Simulation summary

Compound & Symmetry & Case & Method & Remark & Hole mass (harmonic mean over directions) [m_e] \\
\hline
C$_{14}$H$_{18}$Ag$_{2}$Cl$_{4}$N$_{2}$ & C2/m & +3% biaxial strain in the (001) plane, other dimensions held & r2SCAN+D3(BJ) & doubtful & 3.528 \\